First-principles data

GGA-PBEsol predicts that zinc substituting for iron in Bi2FeAlO6 (R3) (1 in every 4 substituted) (remark: not the ground state) has a substitution energy of 0.0 eV.
r²SCAN gives the Bi$_{Se}$ defect in a sheet of SSeW (x_Bi = 25%) (remark: doubtful) a work function of 4.5 eV.
GGA-PBEsol gives TiGaO3 (R3c) a volume of 10 Å³ per atom.
GGA-PBE predicts that AsLi$_{4}$P$_{3}$Zn$_{4}$ (No. 215) (remark: doubtful) has a static dielectric constant of 17.
HSE06@PBE predicts that HfO$_{8}$Sn$_{3}$ (No. 21) has a theoretical widest gap near the Fermi level of 4.232 eV and a theoretical gap between filled and empty levels of 4.232 eV.
r2SCAN+rVV10 predicts that the (001) surface of Ti2NbN3 (I4/mmm) (12.8 Å film) (remark: doubtful: it includes the strain energy of another functional's geometry) has a surface energy of 1.8 J/m².
GGA-PBE gives the (11-20) surface of Au$_{2}$Sr (No. 191) (12.0-Å-thick slab) a work function of 3.5 eV.
GGA-PBE gives Nb substituting for Hf in Pb2HfTiO6 (Amm2) (1 in 4) a lattice constant a of 8.065 Å, a lattice constant b of 5.769 Å, a lattice constant c of 5.889 Å, a mean distance from the doped site to its 6 nearest neighbours of 2.025 Å and a change in volume per atom of -1.547 %.
GGA-PBE predicts that CGeSi$_{5}$Sn (No. 38) has a formation energy of 0.4 eV per atom.
GGA-PBE gives the neutral V$_{Ti}$ defect (site 1 of 2) in N$_{5}$Ti$_{3}$Zr$_{2}$ (No. 166) (periodic cell with 40 atoms) a density of states within about 0.4 eV of the Fermi level of 0.364 states/eV per atom.
DFT-LDA gives α-MoB2 (P6/mmm) a density of states within about 0.2 eV of the Fermi level of 0.498 states/eV per atom and a mean Fermi velocity of 6.373 10⁵ m/s.
PET-MAD-S 1.6 (machine-learned potential) gives the (010) surface of CN$_{2}$Nb$_{3}$ (No. 38) (13.7-Å-thick slab) a surface energy of 3.0 J/m².